First-principles data

compound, case, functional, remark, result
"a single Au adatom on Si(100)-(2×1), with one H on each dimer atom", -, rev-vdW-DF2, the same calculation in r2SCAN+rVV10 missed its lab check on metal adatoms, adsorption energy from the free atom (negative if bound) -2.145 eV
a free-standing (-201) film of 6 cation layers cut from β (C2/m) Ga2O3, "indexed on a 12.2 × 3.0 × 5.8 Å cell, bare", r2SCAN+rVV10, not checked against measurements, mean bond length of O bound to 3 cations (at the surface) 1.89 Å; mean Bader charge of O bound to 3 cations (at the surface) -1.26 e; mean bond length of O bound to 4 cations (at the surface) 2.04 Å; mean Bader charge of O bound to 4 cations (at the surface) -1.31 e
"H-covered Si(001)-2×1, with one C atom just under the site", "reaction SiCl2(g) + H* → SiHCl2* (insertion in a surface bond) at a surface Si atom, 2.36 nm² cell", RPBE//r2SCAN+rVV10, not checked against measurements, activation barrier (from the adsorbed state) 0.43 eV; transition-state energy (relative to the separated reactants) 0.81 eV; reverse barrier 1.83 eV; overall barrier (largest rise from any state to a later one) 0.81 eV
"2,2,6,6-tetramethyl-3,5-heptanedione (enol) adsorbed on β-Si3N4(0001) with 6.0 F and 6.0 NH per nm²", "coverage 0.67 per nm², intact", HSE06-D3//r2SCAN+rVV10, not checked against measurements, adsorption energy (negative if bound) -0.75 eV
gas-phase dissociation Nb(NtBu)(OH)2⁻ → Nb(NtBu)(OH)⁻ + OH, -, ωB97M-V//ωB97X-D3(BJ), not checked against measurements; a ground state's spin is unsure, dissociation energy at 0 K 5.28 eV
amorphous phase of In-Ga-Zn-O with 3:1:2 cation stoichiometry, "Zn atom (bonded to 5 O; to 4 O without the defect; 3.89 Å from the defect) at interstitial H (charge -1; as a hydroxyl; nearest metals Zn at 2.3 Å, Zn at 2.5 Å, In at 2.6 Å, In at 2.6 Å and In at 2.9 Å)", DFT-r2SCAN, "such values missed their lab check; a learned potential made the glass; it may ionize in a larger cell; metals trap two of the electrons, and in HSE06 such forms are almost never as stable as charge +1", quadrupole coupling C_Q of ⁶⁷Zn -11.5 MHz; field-gradient asymmetry η 0.53
CH2OH on F/Mo(110) at an F precoverage of 7.1 atoms/nm², 1.12 nm² cell, optB88-vdW//rev-vdW-DF2, "the same calculation in rev-vdW-DF2 missed its lab check on clean surfaces; the layer rearranges into a higher form than its reference, and a lower one may exist", "formation energy (against CH4(g), H2O(g) and H2(g)) 0.88 eV; change in adsorption energy from the clean surface (positive if weaker) 0.40 eV"
dissociative electron capture by GaI to give Ga + I⁻ in the gas phase, -, r2SCAN-D4//ωB97X-D3(BJ), not checked against measurements, thermochemical threshold energy at 0 K 0.51 eV